compound & space group & case & theory & V/N [A^3/atom] \\
\hline
Ni3Au3Sn2 & R-3m, no. 166 & -0.75% equibiaxial strain in (11-20) & DFT (r2SCAN) & 16.2 \\